compound & space group & case & functional & principal ¹³C hyperfine value (smallest in size) [MHz] & principal ¹³C hyperfine value (middle in size) [MHz] & principal ¹³C hyperfine value (largest in size) [MHz] & core-polarization part of the isotropic ¹³C hyperfine coupling [MHz] \\
\hline
C & Fd-3m, No. 227 & pair made of a substitutional Al impurity and a substitutional Mg impurity, charge +1, spin 1, about C3v symmetry, nucleus: C with 4 C at 1.53 to 1.54 Å, 2.39 Å from the atom with the most spin, mean of 6 alike & HSE & 8.80 & 8.92 & 15.9 & -2.23 \\
4H-SiC & - & pair made of antisite C on the Si sublattice and an O-for-C substitution, 4H polytype, charge +1, spin 1/2, on the hexagonal site of C and the quasi-cubic site of Si, about Cs symmetry, nucleus: C with 3 C at 1.56 to 1.57 Å, part of the defect and with the most spin & HSE & 45.4 & 45.4 & 230 & -74.2 \\